Simulation summary

## NbMo2CrN4 (P3m1), P3m1 order with 14% unlike pairs
r2SCAN results
density of states within about 0.4 eV of the Fermi energy: 0.549 states/eV per atom
relative energy vs. the P3m1 ordering with 9% heteroatomic pairs: -3.367 meV per atom

## CoPtAgAl3 (I4/mmm)
PBEsol+SOC results
density of states within about 0.4 eV of the Fermi energy: 0.414 states/eV per atom
largest single-site spin moment (m_max): 0.761 μ_B
maximum absolute m_orb over all atomic sites: 0.020 μ_B

## HfZr5Se6 (P-62m)
HISS+SOC results
density of states within about 0.4 eV of the Fermi energy: 0.264 states/eV per atom

## CrBiS2 (R-3m)
LDA results
density of states within about 0.4 eV of the Fermi energy: 0.259 states/eV per atom
largest single-site spin moment (m_max): 3.143 μ_B